Simulation summary

## otherwise hydrogen-covered silicon (110) face, band of the Si-H stretch of SiH bonded to three Si (2 modes per cell) at the reacting site after the step Br* + H* → HBr(g) (at two bonded surface atoms (Ge-Br and Ge-H)), 1.3 nm² cell
DFT (PBEsol) results
remark: not checked against measurements; the product may have lower forms
IR intensity per cell with the field normal to the surface: 18 km/mol

## scission of the silicon–oxygen bond of Si(OH)3-OB(OH)2, a cluster model of borosilicate glass, by a pair of HF molecules in water, 3 further explicit waters, etchant at 1 mol/L, its parts already together, associative path
r²SCAN-D4/SMD//B3LYP-D4 results
remark: this method missed its lab check
ΔG(separated reactants → reactant complex) at 25 °C: 13.3 kJ mol⁻¹
Gibbs free energy of the first transition state (Si-F bond formation and 3 H transfers) relative to the separated reactants at 25 °C: 46.6 kJ mol⁻¹
ΔG for forming the first intermediate, an adduct, from the separate reactants at 25 °C: 26.8 kJ mol⁻¹
relative free energy at 25 °C of the adduct formed as the second intermediate, with the sum of the isolated reactants set to zero: 26.6 kJ mol⁻¹
free energy of the third transition state (Si-O bond breaking) with respect to the isolated reactants at 25 °C: 39.1 kJ mol⁻¹
ΔG of the product complex vs. separated reactants (25 °C): 1.2 kJ mol⁻¹

## pristine Mo(110), F atom (bonded to 3 Mo of the surface; one of 3 alike) of reacted ClF3 (split into Cl (on Mo) and 3 × F (on Mo)), coverage 0.89 per nm²
RPBE ΔSCF on r²SCAN+rVV10 geometries results
remark: not checked against measurements; other products may be lower
ΔEB(F 1s) + Φ(adsorbate-free surface), relative to the average over 3 F bonded to Cl in gaseous ClF3: -3.96 eV

## w-aluminium nitride, N–Zr defect pair (N(i)–Zr(Al)), charge +1, spin 1/2, about C1 symmetry, nucleus: N with 4 Al at 1.86 to 1.90 Å, 3.73 Å from the atom with the most spin
DD-PBE0 on HSE06 geometries results
¹⁴N isotropic hyperfine coupling constant: 5.45 MHz
axial part b of the ¹⁴N hyperfine interaction (A∥ = a_iso + 2b): 1.45 MHz
CQ(¹⁴N): -0.55 MHz
net unpaired spin inside the atomic Voronoi polyhedron: 0.025 electrons

## gas-phase dissociation NiH(iPr-amd)⁺ → Ni(iPr-amd) + H⁺, iPr-amd: N,N'-diisopropylacetamidinato
ωB97M-V//ωB97X-D3(BJ) results
remark: not checked against measurements; a ground state's spin is unsure
dissociation energy at 0 K: 8.83 eV

## the reaction SiH3CH3* → SiH2CH3* + H* on Ni/Si-terminated NiSi(111) precovered with 1.9 acac per nm², 1.54 nm² cell, acac: acetylacetonate
harmonic transition-state theory on r²SCAN+rVV10//rev-vdW-DF2 results
remark: the same calculation in rev-vdW-DF2 missed its lab check on clean surfaces' barriers
log10 of the forward rate constant in s⁻¹ at 200 °C: 10.1
log10 of the forward rate constant in s⁻¹ at 300 °C: 10.4
log10 of the forward rate constant in s⁻¹ at 400 °C: 10.6
common logarithm of the rate constant of the back reaction in s⁻¹ per site, at 300 °C and unit coverages: 0.6
log10 of the reactive sticking coefficient at 300 °C, neglecting site blocking by the layer: -1.4

## cubic diamond (carbon), vacancy–Ge defect pair (V(C)–Ge(C)), charge -1, spin 1/2, about C2h symmetry, nucleus: C with 4 C at 1.53 to 1.55 Å, 2.44 Å from the atom with the most spin, mean of 4 alike
r²SCAN on HSE06 geometries results
remark: in a test radical the isotropic part was over 25% off the all-electron value
carbon-13 contact hyperfine coupling: 7.93 MHz
dipolar ¹³C hyperfine coupling constant T (A∥ = a_iso + 2T): 1.96 MHz

## Ge-O hydrolysis step in acidic wet etching of GeO (modeled by the Ge(OH)-OGeOH cluster) with aqueous H3O⁺, 3 further explicit waters, etchant at 1 mol/L, associative path
ωB97M-V/C-PCM//B3LYP-D4 results
remark: this method missed its lab check; the change with temperature is unreliable
lg(k/s⁻¹) per bond from Eyring theory at 80 °C and c(etchant) = 1 mol/L: 6.1
lg(k/s⁻¹) per bond from Eyring theory at 160 °C and c(etchant) = 1 mol/L: 5.4

## Cl diffusion in Rh (bulk)
DFT (r2SCAN) results
remark: this method missed its lab check
energy penalty for substitutional occupancy by Cl relative to its most stable state there: 0.00 eV
energy of the Cl_Rh–V_Rh pair relative to the most stable Cl state there: 0.44 eV
interstitial or interstitialcy Cl defect energy, with the most stable Cl state there as zero: 2.51 eV

## amorphous oxide with a metal composition of In:Ga:Zn = 1:2:1, Ga atom (bonded to 4 O; 3.17 Å from the defect) at an O vacancy holding one H (charge -1; as H on metal; the missing O was bonded to 1 In, 1 Ga and 1 Zn; nearest metals Ga at 1.8 Å, Zn at 2.1 Å, In at 2.6 Å, Zn at 3.0 Å and Ga at 3.2 Å)
DFT (r2SCAN) results
remark: not checked against measurements; a learned potential made the glass; it may ionize in a larger cell; metals trap two of the electrons, and in HSE06 such forms are almost never as stable as charge +1; without the cell's charged background, about 0.2 eV higher per unit of positive charge; with the core hole its sign may differ
initial-state contribution to the Ga 1s binding energy shift from the average over Ga atoms in the defect-free film: 0.39 eV
initial-state Ga 1s core-level binding energy shift relative to the same atom in the defect-free structure: -0.03 eV

## aqueous-phase F⁻ plus NH4⁺ step cleaving the Ge-Ge bond of GeH(GeH3)2-GeH3 (cluster representation of germanium), 3 further explicit waters, etchant at 1 mol/L, its parts already together, direct path with no adduct
ωB97M-V/SMD//B3LYP-D4 results
remark: this method missed its lab check
electronic energy of the reactant complex relative to the isolated reactants: -34.1 kJ mol⁻¹
intermediate's electronic energy (after bond scission and attachment of a new group to the center) referenced to the reactants at infinite separation: 91.1 kJ mol⁻¹
electronic energy of the second transition state relative to the separated reactants, Ge-O forms and H transfer: 117.4 kJ mol⁻¹
ΔEel(separated reactants → product complex): 19.3 kJ mol⁻¹

## monoclinic hafnium(IV) oxide [No. 14], Ta–In defect pair (Ta(Hf)–In(Hf)), charge -1, spin 1/2, about C1 symmetry, nucleus: Ta with 7 O at 2.01 to 2.23 Å, part of the defect and with the most spin
PBEsol on HSE06 geometries results
net unpaired spin inside the atomic Voronoi polyhedron: 0.556 electrons

## Ru-for-Si substitution at the (211) twin boundary in C11b MoSi2, substituting for Si 0.7 Å from the boundary plane, one solute atom per 0.85 nm²
DFT (r2SCAN) results
remark: not checked against measurements; may not be fully relaxed
energy of the segregated solute minus that of the solute on a substitutional site in bulk MoSi2: -2.17 eV

## amorphous Ga-Zn-O with Ga:Zn = 1:5, O atom (bonded to 1 Ga and 2 Zn; 2.92 Å from the defect) at interstitial H (charge +1; as a hydroxyl; nearest metals Zn at 2.4 Å, Ga at 2.5 Å, Zn at 2.6 Å, Ga at 2.6 Å and Zn at 2.8 Å)
DFT (r2SCAN) results
remark: such values missed their lab check; a learned potential made the glass
¹⁷O quadrupole coupling constant (C_Q): -3.63 MHz
quadrupolar asymmetry parameter ηQ: 0.81

## boron nitride [No. 216], Au incorporated on the B sublattice
DD-RSH-CAM results
remark: a charge may not be stable
highest stable charge state: 2 e

## vanadium disilicide [No. 180], one P atom captured by the Si monovacancy
r²SCAN+rVV10 on rescaled r²SCAN geometries results
remark: not checked against measurements
log10 of the vacancy-to-host-atom ratio at which half of the phosphorus is trapped at 100 °C: -88.5
log10 of the vacancy-to-host-atom ratio at which half of the phosphorus is trapped at 400 °C: -49.5
log10 of the vacancy-to-host-atom ratio at which half of the phosphorus is trapped at 800 °C: -31.4